Nb5Si3 in P63/mcm, Cu substituting for Si, 1 in 12 / HSE06 (remark: doubtful: the average over energy may be far from the value at the Fermi level itself, and can even change the other way) / DOS within ~0.4 eV of EF 0.461 states/eV per atom
Sc3Se2S2 in C2/m, no. 12 / r2SCAN / volume per atom 21.4 Å^3/atom
(10-10)-oriented TaTi2C2N surface in P-3m1, no. 164, thickness t = 5.3 Å / N12 (remark: doubtful: it includes the strain energy of another functional's geometry) / surface energy per unit area 3.60 J/m2
(100)-oriented PdCo3 surface in I4/mmm, no. 139, thickness t = 5.4 Å / r²SCAN+rVV10 / work function 4.61 eV
CdGdCsSe3 in Cmcm, no. 63, neutral Cd monovacancy, 36-atom supercell, referenced to the pure elements / r2SCAN (remark: doubtful: the run may have ended in a false, metastable or unconverged electronic or spin state) / formation energy 3.56 eV
InSc2Y3N6 in C2/m, no. 12 / TM / directional harmonic mean hole mass ⟨1/mh*⟩⁻¹ 0.464 m_0
calcite-type ferric borate in R-3c, no. 167 / r2SCAN / maximum site-projected spin moment 4.108 μ_B; vs experimental value: ordered moment = 4.7 μB (for Fe, 77 K)
Cu3Au in Pmmm, no. 47, Au-site Pd, 1 out of 8 / r2SCAN / substitutional energy -0.37 eV
Cu5Rh in R32, no. 155, neutral Cu monovacancy (next to 9 Cu and 3 Rh), supercell size: 24 atoms / HSE12s / DOS within ~0.4 eV of EF 0.289 states/eV per atom
AlZn2Mg2 in P4/mbm, no. 127 / PET-OMAD-S (machine-learned potential) / elastic stiffness constant C44 26.44 GPa / Hill-averaged Poisson ratio 0.303 / polycrystalline longitudinal sound velocity 4.888 km/s / speed of sound (shear waves, polycrystal) 2.599 km/s / Debye temperature ΘD from the average sound velocity 330.5 K
Ca4NAsTe in Cmcm, P substituting for As, 1 in 4 / HSE06 / computed maximum gap around the Fermi energy 1.535 eV / computed ε(lowest unoccupied) − ε(highest occupied) 1.535 eV
PtNiRu6W4 in P1, no. 1 / PBEsol / formation enthalpy 0.09 eV/atom